DFT results

crystal  space group  theory  bulk modulus [GPa]
IrSrSi  P4/nmm, #129  GGA-PBEsol  43